Computed values

MACE-MPA-0 (machine-learned potential) gives a neutral Cr-site vacancy (V(Cr)) in SrCrNiP2 in No. 119 (25-atom supercell, referenced to the pure elements) an energy of formation of 1.01 eV.